Simulation summary

With HISS, we obtain for a neutral Ni vacancy in NbCoNiAl (space group F-43m) (32-atom cell) an electronic DOS in a window of about ±0.4 eV centered on the Fermi energy of 0.251 states/eV per atom, a spin polarization ratio near the Fermi energy of 33.35 %, a total magnetic moment per cell of 17.85 Bohr magnetons and a largest atomic spin magnetic moment of 1.842 Bohr magnetons.